First-principles data

| crystal | symmetry | case | method | remark | result |
|---|---|---|---|---|---|
| Ca2PdIrIn | Pmmn | 2/2 SL | PET-OMAD-S (machine-learned potential) | - | K_0 76 GPa |
| Fe3CuBi2Sb2Te4 | P1 | 2/2 SL | SevenNet-0 (machine-learned potential) | not the ground state; doubtful: it relaxed to a cell whose proportions differ from the given one's by over 8% | Voigt–Reuss–Hill shear modulus 5.47 GPa; VRH Young's modulus 15.15 GPa; Poisson's ratio ν_H in the Hill approximation 0.386; longitudinal wave velocity of the polycrystalline aggregate 2.182 km/s; transverse acoustic velocity v_T in polycrystalline form 0.940 km/s; Debye temperature from elastic constants 100.2 K |